RPBE gives a Re_i center in Re-Al compound Re2Al (No. 139) (remark: not checked against measurements) an effective formation energy at 300 °C and exact stoichiometry of 7.65 eV. DFT (r2SCAN) predicts that the Al adatom on Al/Ta-terminated D022 Al3Ta(112) (ideal truncation of the bulk crystal) (remark: not checked against measurements; uses lower magnetic states in which it wasn't relaxed) has an effective formation energy E_f,eff at T = 300 °C, referenced to the stoichiometric bulk of 0.67 eV. DFT-PBEsol predicts that an Al_i center in Au-Al compound AuAl (No. 11) (cell_angle_beta 92) (remark: not checked against measurements) has an effective formation energy at 300 °C and exact stoichiometry of 1.97 eV. DFT (r2SCAN) gives V_Mo-V_Al divacancy in Mo-Al compound Mo3Al (No. 223) (remark: this method missed its lab check on diffusion in compounds) an effective formation energy at 300 °C and exact stoichiometry of 6.40 eV. DFT (r2SCAN) gives interstitial Co in CoSi2 (Fm-3m) (remark: not checked against measurements) an effective formation energy at 300 °C and exact stoichiometry of 0.62 eV. DFT-PBEsol predicts that Al on Pt's site paired with one Pt vacancy in PtAl2 (Fm-3m) (remark: the same calculation in r2SCAN missed its lab check on diffusion in compounds) has an effective formation energy at 300 °C and exact stoichiometry of 2.76 eV. RPBE predicts that a V_Al center in Al-Lu compound Al3Lu (No. 221) (remark: the same calculation in r2SCAN missed its lab check on diffusion in compounds) has an effective formation energy at 300 °C and exact stoichiometry of 1.12 eV. DFT-PBEsol predicts that the Si adatom on Ni/Si-terminated fluorite NiSi2(110) (ideal truncation of the bulk crystal) (remark: not checked against measurements; which defect holds an off-stoichiometry is unsure; this ideal face wouldn't be stable in equilibrium) has an effective formation energy E_f,eff at T = 300 °C, referenced to the stoichiometric bulk of 0.03 eV.